Calculated properties

Crystal  Case  Functional  Remark  IR band intensity per simulation cell (electric field along the surface normal) [km/mol]
α-cristobalite SiO2(101) with 4.9 single silanols per nm²  band of the torsion of OH bonded to Si (the 3rd highest in wavenumber of 3 such; one mode per cell) at the reacting site after the step Si-O-H* + HfCl4 → Si-O-HfCl3* + HCl (earlier: SiCl4 binds at O-H and loses Cl as HCl, then H2O replaces the grafted group's Cl with OH, releasing HCl (three times)), 1.6 nm² cell  r2SCAN+rVV10  not checked against measurements; the product may have lower forms; less sure, as it couples to atoms that were held  10